First-principles data

According to GGA-PBEsol, BaAg₂SiSe₄ (I4̄2m) (biaxially strained by +0.5% in the (001) plane) has a volume of 25.3 Å³/atom.
According to AM05, Ti2NbAl3 (Cmmm) has a volume of 16.0 Å³/atom.